First-principles data

wurtzite gallium(III) nitride, $\mathrm{Rh_{Ga}}$ defect, charge +1, spin 1/2, about C1 symmetry, nucleus: Ga with 4 N at 1.93 to 1.94 Å, 3.27 Å from the atom with the most spin
functional: r2SCAN on HSE06 geometries
⁶⁹Ga quadrupole coupling constant: 7.93 MHz
local spin population from Voronoi analysis: 0.011 electrons